r2SCAN+rVV10 gives the 197Au Mössbauer spectrum of AuSnGeAs (space group R3m) a quadrupole splitting (Au) of -3.33 mm/s, a field gradient Vzz (Au) of -31.4 ×10²¹ V/m² and a field gradient's asymmetry (Au) of 0.00. DFT (r2SCAN) predicts that the 197Au Mössbauer spectrum of V2Fe2Au (space group P4/mbm) has a quadrupole splitting (Au) of 1.78 mm/s, a field gradient Vzz (Au) of 16.8 ×10²¹ V/m² and a field gradient's asymmetry (Au) of 0.00.